Calculated properties

triclinic ordered GeSe₀.₇₅S₀.₂₅ (P-1), substitutional O on the Se site, an ordered alloy, on the 2i site with 3 Ge neighbours at a mean 2.56 Å | r2SCAN+rVV10 (remark: this charge state isn't settled) | closest oxygen–germanium distance, charge state -2 1.90 Å | O displacement from the ideal lattice site, charge state -2 0.83 Å